First-principles data

Al4Ti in I4/m
functional: r²SCAN+SOC
calculated electronic band gap: 0.0 eV